Q: What does DFT (r2SCAN) give for the Σ3 (22-1)/(001) [1-10] asymmetric tilt GB in bcc Mo (remark: this method missed its lab check)?
A: The grain boundary energy is 1.408 J/m² and the excess volume per area is 0.16 Å.

Q: What does binary-encounter-Bethe (BEB) theory on Hartree-Fock orbitals with an ωB97M-V threshold give for gaseous MoO2Cl2(NMe3) (name: dichlorodioxo(trimethylamine)molybdenum) (remark: not checked against measurements; Hartree-Fock's electronic state may differ from DFT's)?
A: The electron-impact ionization rate coefficient (Maxwellian electrons, kT = 2 eV) is 2.4e-16 m³/s, the electron-impact ionization rate coefficient (Maxwellian electrons, kT = 3 eV) is 2.6e-15 m³/s, the electron-impact ionization rate coefficient (Maxwellian electrons, kT = 5 eV) is 2.1e-14 m³/s and the electron-impact ionization rate coefficient (Maxwellian electrons, kT = 10 eV) is 1.3e-13 m³/s.

Task: estimate the DFT (PBEsol) result for Ti4 cluster on defective freestanding 1L-MoS2, with 1 of every 16 top-face S atoms missing (unreacted on the surface) (remark: the same calculation in r2SCAN+rVV10 missed its lab check; rests on an intact structure that is metastable against reacting with the surface; the flat form isn't level).
Answer: energy of the heaped or upright form less the flat-lying form 1.22 eV

Task: estimate the ωB97M-V//ωB97X-D3(BJ) result for the gas-phase dissociation Mo(EtCp)(CO)2(NO) → Mo(CO)2(NO) + EtCp (remark: not checked against measurements; the double hybrid and the other functionals disagree).
Answer: bond dissociation energy at 0 K 5.13 eV

Q: What does hybrid DFT (HSE06) give for interstitial C in zinc-blende GaAs in F-43m (charge 0, spin 1, about Cs symmetry, nucleus: C with 1 As at 1.84 Å and 2 Ga at 1.97 Å, part of the defect and with the most spin)?
A: The isotropic ¹³C hyperfine coupling a is 42.8 MHz, the axial ¹³C hyperfine coupling b (A∥ = a + 2b) is 29.0 MHz, the net spin on the atom (in its Voronoi cell) is 0.792 electrons, the net s spin on the atom (in its PAW sphere) is 0.025 electrons and the net p spin on the atom (in its PAW sphere) is 0.388 electrons.

Task: estimate the rev-vdW-DF2 result for SiF3N(CH3)2 on Si-terminated TaSi2(10-12).
Answer: zero-point energy change on adsorption 0.03 eV, net Bader charge on the adsorbate 0.00 e, work function change on adsorption (one adsorbate per 1.53 nm²) -0.50 eV and highest harmonic wavenumber of the adsorbate 3022 cm-1

Task: estimate the ωB97M-V//ωB97X-D3(BJ) result for the gas-phase dissociative ionization e⁻ + SnMe3(OCH2CF3) → SnMe3⁺ + OCH2CF3 + 2 e⁻ (remark: not checked against measurements).
Answer: thermochemical threshold energy at 0 K 10.06 eV

Q: What does rev-vdW-DF2 give for solid Ga2(C4H7O3)2(Me)4 (C4H7O3 has SMILES COC(=O)C(C)[O-]) (molecular solid crystallizing in P21/c, primitive cell containing 2 formula units)?
A: The mean Ga-O bond length is 2.018 Å, the mean Ga-C bond length is 1.969 Å, the shortest intermolecular O-H contact is 2.45 Å, the shortest intermolecular H-H contact is 2.27 Å, the shortest intermolecular C-H contact is 2.87 Å and the shortest intermolecular Ga-C contact is 4.23 Å.

Task: estimate the transition-state theory on r2SCAN+rVV10 result for the reaction [C2H3O2]* + Ru(C6H6)(chd) → [C2H3O2]Ru(C6H6)* + chd (Ru(C6H6)(chd) = (benzene)(1,3-cyclohexadiene)ruthenium) at a full inhibitor layer of acetic acid (bound by AcOH + NH2* → C2H3O2* + NH3; 4.3 per nm²), less one molecule per cell, on amorphous Si3N4 surface with 4.3 NH2 nm⁻² and 4.3 NH nm⁻² (10 Pa gas pressure, 1.16 nm² cell) (remark: not checked against measurements; from a constrained structure, not a true saddle; its edge-sharing tetrahedra may be unusually reactive; one patch of a glass that a learned potential made; the slab has a lower form; the true top may be higher; with estimated vibrations).
Answer: log10 of the prefactor of the reaction from the adsorbed state in s⁻¹ (250 °C) 13.3 and log10 of the rate constant of the reaction from the adsorbed state in s⁻¹ (250 °C) -15.2

Task: estimate the ωB97M-V/SMD//B3LYP-D4 result for the aqueous cleavage of the Hf-O bond of Hf(OH)3-OSi(OH)3 (a cluster model of a silicate of Hf) by H3PO4 (3 further explicit waters, etchant at 1 mol/L, a path on which the metal first binds the new group) (remark: this method missed its lab check; the metal has fewer neighbors than in many solids, so may react far more easily than its film; the metal may hold too few waters; ωB97M-V's barriers on metals are below measured ones; forms with a further bridge, which can be much lower, were left out).
Answer: gas-phase electronic part of the Gibbs energy barrier at 25 °C 10.1 kJ/mol, continuum solvation part of the Gibbs energy barrier at 25 °C 46.8 kJ/mol, zero-point part of the Gibbs energy barrier at 25 °C -2.5 kJ/mol, thermal enthalpy part of the Gibbs energy barrier at 25 °C -4.2 kJ/mol and entropic (-TΔS) part of the Gibbs energy barrier at 25 °C 8.8 kJ/mol

Task: estimate the PBEsol ΔSCF on r2SCAN+rVV10 geometries result for a surface O atom (bonded to Si, and to Mo of the adsorbate; 0.3 Å below the adsorbate-free surface's top heavy atom) beside the adsorbed product of the step O-MoCl2(OH)2* + H2O → O-MoCl(OH)3* + HCl (earlier: MoCl5 binds at O-H and loses Cl as HCl, then H2O replaces the grafted group's Cl with OH, releasing HCl (twice)) on (101) surface of α-cristobalite SiO2 with a single-silanol density of 4.9 nm⁻² (adsorbed at a surface density of 0.61 × 10¹⁴ per cm²) (remark: its lab check passed, but had no case like this; the product may have lower forms).
Answer: core-level O 1s binding energy (from the vacuum level of the adsorbate-free surface, calibrated to one measured line) 536.64 eV and core-level O 1s binding-energy shift (relative to the substrate's own line) -1.30 eV

Task: estimate the DD-PBE0 result for Cl_i in a-In-Zn-O (In:Zn = 1:2) (at a site where it rests at charge -1 as a chloride ion, with Cl bonded to Zn at 2.25 Å, Zn at 2.53 Å, In at 2.59 Å, Fermi level at the conduction band minimum, against ½Cl2) (remark: a learned potential made the glass; not checked against measurements; one site in one model).
Answer: formation energy (charge -1) -0.54 eV